First-principles data

formula & symmetry & case & method & me* [m0] \\
\hline
Mg2MoO5 & Cmcm & at 15 GPa & DFT (r2SCAN) & 1.25 \\